Q: What does r²SCAN molecular dynamics give for the recoil ejection of Br from the surface of HBr/Ge(100) at a coverage of 1.6 HBr per nm² (starting from the clean p(2×2) buckled-dimer surface) (kick along the outward normal to the Br atom, which has 1 Br-Ge bond to the surface and is outermost, 1.28 nm² cell at 0 K, one trajectory after a recoil of 3.871 eV)?
A: The m(Br) within the atomic spheres at t = 18.39 fs is 0.00 Bohr magnetons, the m(Br) within the atomic spheres at t = 38.19 fs is 0.00 Bohr magnetons, the m(Br) within the atomic spheres at t = 62.39 fs is 0.00 Bohr magnetons, the m(Br) within the atomic spheres at t = 90.99 fs is 0.30 Bohr magnetons and the m(Br) within the atomic spheres at t = 128.39 fs is 0.42 Bohr magnetons.